Q: What does PBE+D3 give for Mg8S6TeSe (Pm)?
A: The average volume per atom is 24.5 Å3/atom.

Task: estimate the r2SCAN+D3(BJ) result for Sb3GaSe2S2Te2 (Cm).
Answer: average distance from Se to its 3 nearest neighbors 2.761 Å and average distance from S to its 3 nearest neighbors 2.690 Å